Simulation summary

According to HSE06 hybrid DFT, a Si atom (bonded to 1 H at 1.46 Å and 3 O at 1.60 to 1.62 Å; bonded to the added H; 2.7 Å into the amorphous SiO2 from the interface) at interstitial H (charge -1; 4.1 Å into the amorphous SiO2 from the interface) in a stack of m-HfO$_2$(001)/a-SiO$_2$ heterostructure (remark: one small model of the interface) has a Si IAO charge (ground state) of 1.59 e.
According to r2SCAN+rVV10, a cell of 16 TiO$_2$ units in the α-PbO$_2$ structure with 1 Ti exchanged for Sc and 1 O for Cl (lowest arrangement found, stress-free) (remark: this method missed its lab check; the rutile cell can't hold a distortion that may lower it; these methods wrongly put other TiO2 phases below rutile; the α-PbO2-type cell's phonons weren't tested) has a ΔE vs. rutile of -4.2 meV per formula unit.
At the DFT (PBEsol) level, antipolar orthorhombic (Pbca) HfO$_2$ co-doped with 6.25 cat.% Sc and 6.25 cat.% V (stress-free, one quasi-random Hf28Sc2V2O64 cell) (remark: not checked against measurements) shows a minimum pseudocubic lattice parameter of 4.963 angstrom, a b$_{pc}$ (a$_{pc}$ ≤ b$_{pc}$ ≤ c$_{pc}$) of 5.028 angstrom and a long-axis lattice parameter of the pseudocubic cell of 5.192 angstrom.
According to r2SCAN with semicore states, an O atom (bonded to 1 Ga and 2 Zn at 1.79 to 2.00 Å) in amorphous Ga-Zn oxide (Ga:Zn = 2:1) (defect-free, quenched sample 3) (remark: such values missed their lab check; a learned potential made the glass; the sign means little, as η is near 1) has a ¹⁷O quadrupole coupling C_Q (eQV_zz/h) of -4.51 MHz.